Q: What does DFT-LDA give for MgCdSnSeS₂ (Cm) (remark: doubtful: it includes the strain energy of another functional's geometry)?
A: The energy of mixing from MgCdSnS3 and MgCdSnSe3 in the P3m1 structure is 5.897 meV/atom.

Q: What does vdW-DF3-opt1 give for MnAl₅ (P6̄2m) (biaxial ε_∥ = +0.5%, (0001) plane)?
A: The energy relative to the unstrained cell is 0.605 meV/atom and the mean in-plane stress, positive in tension is 1.320 GPa.

Q: What does HSE06+D3(BJ) give for Te2Se (R3m) (+2.4% biaxial strain in the (0001) plane, other dimensions held)?
A: The calculated smallest direct gap is 0.912 eV.

In the lab, ZnO (zincite, P63mc) shows a formation enthalpy of -348.28 kJ/mol (298 K).
Task: estimate the WC result for ZnO (P6₃mc) (remark: doubtful: it includes the strain energy of another functional's geometry).
Answer: energy of formation -1.4 eV per atom